Task: estimate the LDA result for the (110) surface of TaMn2Al (Fm-3m) (6.3 Å film) (remark: doubtful: it includes the strain energy of another functional's geometry).
Answer: surface energy γ 2.95 J/m2

Q: What does PBEsol give for the (001) facet of LaMnSi<sub>2</sub> (Cmcm, orthorhombic) (t<sub>film</sub> = 4.0 Å)?
A: The vacuum work function is 3.57 eV.

Q: What does AM05 give for Zn substituting for Al in In2GaAlN4 (Pm) (1 in 4) (remark: doubtful)?
A: The net spin magnetic moment per cell is 0.000 Bohr magnetons and the maximum spin magnetic moment on a single atom is 0.000 Bohr magnetons.

Q: What does PBE give for the (11-20) facet of Li<sub>2</sub>NbBiO<sub>6</sub> (R-3, rhombohedral) (t<sub>film</sub> = 5.3 Å)?
A: The conduction band minimum below the vacuum level is 5.68 eV.

Task: estimate the PBEsol result for Te<sub>Se</sub>[0] (3-fold site) in a sheet of GeSb<sub>2</sub>Se<sub>2</sub>Te<sub>2</sub> (28-atom supercell).
Answer: calculated maximum bandgap in the neighbourhood of the Fermi energy 0.311 eV and calculated highest occupied to lowest unoccupied eigenvalue gap 0.311 eV

Task: estimate the MACE-MPA-0 (machine-learned potential) result for VMoPt<sub>4</sub> (C2/m, monoclinic).
Answer: E<sub>form</sub> -0.45 eV/atom

Task: estimate the PBE result for V<sub>I</sub>[0] in Hg<sub>3</sub>AsSe<sub>3</sub>SI (P6<sub>3</sub>mc, hexagonal) (36-atom supercell).
Answer: average outward relaxation of the first-neighbor shell around the defect 0.240 angstrom and maximum host-atom displacement 0.247 angstrom

Task: estimate the revPBE+D3 result for zinc-blende ZnS (F-43m) (remark: doubtful: it includes the strain energy of another functional's geometry).
Answer: E<sub>form</sub> -0.92 eV/atom
Measurements on ZnS (F-43m) find a formation enthalpy of -202.9 kJ/mol, or -1.051 eV/atom (sphalerite, 298 K).

Task: estimate the PBE+rVV10L result for a two-dimensional structure of In<sub>5</sub>GaTe<sub>5</sub>Se (remark: doubtful: it includes the strain energy of another functional's geometry).
Answer: E<sub>form</sub> -0.25 eV/atom

Task: estimate the GFN1-xTB (tight binding) result for Ti2C (I41/amd).
Answer: volume per atom 12.8 Å3/atom

Task: estimate the PBEsol result for TaNbP2 (Pc) (remark: doubtful).
Answer: isotropic shear modulus μ (Hill approximation) 117.4 GPa, Young's modulus E in the Hill approximation 297.0 GPa, Poisson's ratio (Voigt–Reuss–Hill average) 0.265, polycrystalline longitudinal sound velocity 6.396 km s⁻¹, polycrystalline shear wave velocity 3.615 km s⁻¹ and Debye characteristic temperature from elastic data 479.9 K

Q: What does HSE06+D4 give for Mg3Zn2O5 (C2/m)?
A: The calculated minimum direct band gap is 5.212 eV.

Task: estimate the PBE result for the (11-20) facet of ferroelectric lithium tantalate (R3c, rhombohedral) (t<sub>film</sub> = 7.8 Å).
Answer: mean NN distance 1.914 angstrom, height difference between the highest and lowest nuclei in the film 7.827 angstrom and shortest interatomic distance 1.804 angstrom

Q: What does PBE0 give for ordered GaSe<sub>0.5</sub>S<sub>0.5</sub> (P-6m2, hexagonal)?
A: The calculated maximum bandgap in the neighbourhood of the Fermi energy is 2.615 eV and the calculated highest occupied to lowest unoccupied eigenvalue gap is 2.615 eV.

Q: What does PBEsol give for Hf<sub>2</sub>Zr<sub>2</sub>TaNbN<sub>6</sub> (Amm2, orthorhombic)?
A: The density of states N(E) averaged over approximately E<sub>F</sub> ± 0.4 eV is 0.344 states/eV per atom and the enthalpy of mixing ΔH<sub>mix</sub> from the I4mm end members HfZrNbN<sub>3</sub> and HfZrTaN<sub>3</sub> is -1.327 meV per atom.

Q: What does EAM (force field) give for the (110) surface of W5Re2 (C2/m) (4.3 Å film)?
A: The surface energy γ is 2.65 J/m2.

Q: What does HSE06@PBE give for the (010) facet of ordered Hf<sub>0.5</sub>Zr<sub>0.5</sub>O<sub>2</sub> (P2<sub>1</sub>/m, monoclinic) (t<sub>film</sub> = 7.2 Å)?
A: The ionization potential (IP) is 7.17 eV.

Task: estimate the PBE result for V<sub>In</sub>[0] in AgZn<sub>2</sub>InSe<sub>4</sub> (P1, triclinic) (32 atoms per supercell, pure elements as reference).
Answer: formation energy 2.83 eV

Task: estimate the r²SCAN result for the (100) facet of CdSn<sub>2</sub>O<sub>3</sub> (C2/m, monoclinic) (t<sub>film</sub> = 13.7 Å).
Answer: ionization potential (IP) 4.21 eV

Q: What does PBE+rVV10L give for V<sub>Ga</sub>[0] (site 1 of 3) in ordered In<sub>0.25</sub>Ga<sub>0.75</sub>S (P3m1, trigonal) (32-atom supercell) (remark: doubtful: the moment doesn't fit the electron count, so bands are partly filled on this k-mesh)?
A: The net spin magnetic moment per cell is 0.503 Bohr magnetons and the maximum spin magnetic moment on a single atom is 0.049 Bohr magnetons.

Task: estimate the PBE result for the (010) facet of BaAg<sub>2</sub>SnSe<sub>4</sub> (I222, orthorhombic) (t<sub>film</sub> = 3.9 Å).
Answer: ionization potential (IP) 5.66 eV

Task: estimate the LDA result for CsRbSnI6 (F-43m).
Answer: volume per atom 40.3 Å3/atom

Q: What does PBEsol give for the (11-20) facet of MgTiNi<sub>2</sub>Bi<sub>2</sub> (R3m, rhombohedral) (t<sub>film</sub> = 4.3 Å)?
A: The ionization potential (IP) is 4.17 eV.

Q: What does rev-vdW-DF2 give for a two-dimensional structure of NbWSe<sub>4</sub> (C2/m, monoclinic) (1 ML)?
A: The density of states N(E) averaged over approximately E<sub>F</sub> ± 0.2 eV is 0.603 states/eV per atom.